First-principles data

Calculations on Tutton's salt Cs$_2$Ni(SO$_4$)$_2$·6H$_2$O with r²SCAN+U yield a magnetic polarization J of 0.065 T.